{"compound": "Hf₂NbSe₂Te₄", "space_group": "P3m1, trigonal", "system": "+1.5% uniaxial strain along [11-20]", "method": "rVV10", "electronic DOS in a window of about ±0.2 eV centered on the Fermi energy [states/eV per atom]": 0.431, "strain energy [meV per atom]": 1.396, "uniaxial stress σ (positive in tension) [GPa]": 1.046}
{"compound": "ordered Sn₀.₅Ge₀.₅", "space_group": "P3̄m1, trigonal", "system": "at 1 GPa", "method": "WC", "electronic DOS in a window of about ±0.2 eV centered on the Fermi energy [states/eV per atom]": 0.239, "mean magnitude of the group velocity on the Fermi surface [10⁵ m/s]": 4.624}
{"compound": "Nb₃AuN", "space_group": "Pm3̄m, cubic", "method": "DFT-PBEsol", "electronic DOS in a window of about ±0.2 eV centered on the Fermi energy [states/eV per atom]": 0.853, "modulus of rigidity (Hill average) [GPa]": 97.63, "isotropic Young's modulus in the Voigt–Reuss–Hill (VRH) scheme [GPa]": 257.7, "elastic stiffness constant C11 [GPa]": 387.2, "elastic stiffness constant C12 [GPa]": 164.1, "elastic stiffness constant C44 [GPa]": 89.33}
{"compound": "HfRuCoGa", "space_group": "F4̄3m, cubic", "method": "DFT-PBEsol", "electronic DOS in a window of about ±0.2 eV centered on the Fermi energy [states/eV per atom]": 0.128, "modulus of rigidity (Hill average) [GPa]": 99.76, "isotropic Young's modulus in the Voigt–Reuss–Hill (VRH) scheme [GPa]": 258.3, "elastic stiffness constant C11 [GPa]": 337.9, "elastic stiffness constant C12 [GPa]": 145.5, "elastic stiffness constant C44 [GPa]": 102.2}
{"compound": "HfNb₂Mo₃", "space_group": "Cmmm, orthorhombic", "system": "on the lattice of TaNb2Mo3", "method": "WC", "electronic DOS in a window of about ±0.2 eV centered on the Fermi energy [states/eV per atom]": 0.887}
{"compound": "TiIn", "space_group": "P4/mmm, tetragonal", "system": "on the lattice of MnIn", "method": "DFT (LDA)", "electronic DOS in a window of about ±0.2 eV centered on the Fermi energy [states/eV per atom]": 0.683, "mean magnitude of the group velocity on the Fermi surface [10⁵ m/s]": 4.091}
{"compound": "TaZr₂Ge₆", "space_group": "C222, orthorhombic", "method": "DFT (LDA)", "electronic DOS in a window of about ±0.2 eV centered on the Fermi energy [states/eV per atom]": 0.317}
{"compound": "NiSbTe", "space_group": "P3m1, trigonal", "method": "r2SCAN+SOC", "electronic DOS in a window of about ±0.2 eV centered on the Fermi energy [states/eV per atom]": 0.387}
{"compound": "HfNi₅", "space_group": "Cmmm, orthorhombic", "system": "-3% biaxial strain in the (100) plane", "method": "DFT-PBEsol", "remark": "doubtful: the average over energy may be far from the value at the Fermi level itself, and can even change the other way", "electronic DOS in a window of about ±0.2 eV centered on the Fermi energy [states/eV per atom]": 0.950}
{"compound": "NiAl", "space_group": "C2/m", "method": "MS-PBEl", "electronic DOS in a window of about ±0.2 eV centered on the Fermi energy [states/eV per atom]": 0.370, "mean magnitude of the group velocity on the Fermi surface [10⁵ m/s]": 4.916}
{"compound": "Ti4CuInC2", "space_group": "P-6m2", "method": "HSE03", "electronic DOS in a window of about ±0.2 eV centered on the Fermi energy [states/eV per atom]": 0.612}
{"compound": "Mg6AlGe", "space_group": "P4/mmm", "method": "HSE12", "electronic DOS in a window of about ±0.2 eV centered on the Fermi energy [states/eV per atom]": 0.327}